{"formula": "O_i point defect near the interface of a-Al₂O₃ on a-InGaZn₄O₇", "case": "0.6 Å into the amorphous InGaZn4O7 from interface 2, bonded to 1 In + 1 O + 1 Zn at charge 0, bonded to 1 Al + 2 In + 1 Zn at charge -2", "xc": "HSE06", "remark": "one site in one model", "spin-only total magnetic moment of the supercell, charge state -2 [Bohr magnetons]": 0.00, "O–Al bond length, the shortest bond of the O atom, in charge state -2 [Å]": 1.905, "atomic charge of O in the intrinsic atomic orbital basis, charge state -2 [e]": -0.94}
{"formula": "ZnGaInO₄", "sg": "P2/m, #10", "case": "substitutional Si on the Ga site next to the O self-interstitial, Ga and Zn ordered in rows, charge -1, on the O site with 2 Ga at 1.89 to 1.90 Å and 2 Zn at 1.99 to 2.34 Å, atom: Si with 5 O at 1.66 to 1.87 Å, part of the defect", "xc": "r²SCAN", "ground-state Bader charge of Si [e]": 3.22}